trigonal Cd2ZnS2Te [P3m1, trigonal], neutral Te_{Cd} center (site 1 of 4), 36-atom simulation cell, with respect to the elemental phases | DFT-PBEsol | E_f 2.52 eV
BaCu4P2 [P2/m] | WC | calculated VBM–CBM gap 0.00 eV
Pd3AgCu2 [P-3m1], neutral Pd vacancy (next to 3 Ag, 3 Cu and 6 Pd), 54-atom cell, from the pure elements | DFT-PBEsol | E_f 1.72 eV
monoclinic Pb3Sn3Te2Se4 [Cm, monoclinic] | MACE-MPA-0 (machine-learned potential) | Voigt–Reuss–Hill shear modulus 13.71 GPa | VRH Young's modulus 35.82 GPa | maximum zone-centre vibrational frequency of the computational cell 158.8 1/cm | energy relative to the composition-weighted average of PbSnTe2 and PbSnSe2 in their P-3m1 forms 11.48 meV/atom | Poisson's ratio (Hill) 0.306 | longitudinal acoustic velocity (polycrystalline average) 2.668 km/s
SrCuPtGe2 [I-4m2], Bi substituting for Ge, 1 in 10 | hybrid DFT (HSE06) | N(E) within ~0.4 eV of EF 0.326 states/eV per atom
tetragonal Ba8Sb4OH2 [I4/mmm, tetragonal], neutral v_{Ba} center (next to 4 H), 30-atom simulation cell | TPSSh (remark: doubtful: the moment doesn't fit the electron count, so bands are partly filled on this k-mesh) | calculated largest energy gap near the Fermi level 0.713 eV | calculated energy gap between occupied and unoccupied states 0.000 eV | M_tot per cell 0.995 μB | maximum local spin moment 0.076 μB
tetragonal Hf5Al11 [P4mm, tetragonal], neutral H_{i} center, Hf-rich case, periodic cell with 32 atoms | r2SCAN+D3(BJ) | E_f 0.14 eV
rhombohedral Mg2FeTaO6 [R3, rhombohedral], Mn_{Fe} center, substituted fraction x = 1/4 | DD-r2SCANH (remark: not the ground state) | calculated energy gap between occupied and unoccupied states 2.752 eV | M_tot per cell 19 μB | maximum local spin moment 4.146 μB
orthorhombic In3GaP2As2 [Fmm2, orthorhombic], neutral v_{P} center, 32-atom simulation cell, with respect to the elemental phases | SevenNet-l3i5 (machine-learned potential) | E_f 2.17 eV
ScSbTe [I4/mmm], Se substituting for Te, 1 in 10 | PET-MAD-S 1.6 (machine-learned potential) | substitutional energy -0.56 eV
Co2AgCu4 [R3m] | DFT (r2SCAN) | N(E) within ~0.4 eV of EF 0.481 states/eV per atom | electron spin polarization in an energy window around EF -44.09 % | maximum local spin moment 1.917 μB
WCo2Pt [I-4m2], (100) surface, 7.3 Å film | DFT (LDA) | total magnetic moment per atom 0.43 μB per atom